Simulation summary

RPBE//r2SCAN+rVV10 gives the reaction C (second layer) + Si (top layer) → C (top layer) + Si (second layer) (direct exchange between the top two layers; the two bonded atoms swap places directly, with no adatom or vacancy to help) on Cl-covered Si(001)-2×1, strained by +1.5% in its plane (2.44 nm² cell) (remark: not checked against measurements) a reaction energy of 1.14 eV. r2SCAN+rVV10 gives the reaction O-H* + Ru(dmbd)(CO)3 → O-Ru(CO)3(dmbd·H)* (Ru(dmbd)(CO)3 = tricarbonyl(2,3-dimethylbutadiene)ruthenium) at a full inhibitor layer of acetic acid (bound by AcOH + OH* → C2H3O2* + H2O; 0.7 per nm²) on SiOCH model surface of methylated a-SiO2 (2.8 Si-CH3/nm², 1.4 OH/nm²) (1.45 nm² cell) (remark: not checked against measurements; one patch of a glass that a learned potential made; the slab may have a lower form) a reaction energy (from the separated reactants to the adsorbed products) of 1.46 eV. rev-vdW-DF2//r2SCAN+rVV10 predicts that the reaction SiHCl* → Si* + HCl(g) (elimination from an adsorbed fragment; the group's Cl leaves with one of its own H atoms) bridging the two atoms of one dimer (Si and Si) on otherwise H-covered Si(001)-2×1 (2.36 nm² cell) (remark: not checked against measurements) has a reaction energy (to the separated products) of 2.25 eV, a reaction energy (to the adsorbed products, before desorption) of 2.14 eV and a desorption energy of the gaseous product of 0.11 eV. r2SCAN on r2SCAN+rVV10 geometries gives the reaction B-C + H2O → B-OH + H-C of one molecule with one B-C bond in amorphous SiBCN with 8% H (modelled as Si28B24N54C8H10) (at one 1.42 Å bond picked for a low transition state, with the attacked B bonded to 1 N and 1 C, and the leaving C to 1 B and 2 Si at angles of 117° and 125° to the bond) (remark: the same calculation in r2SCAN+rVV10 missed its lab check on reaction energies; the glass is a bond-switching model; this glass's gap and easiest reactions may be those of defects; the molecule splits at another bond first; the attacked bond doesn't fully break) a reaction energy (from the free gas and the empty glass, negative if favourable) of -1.94 eV.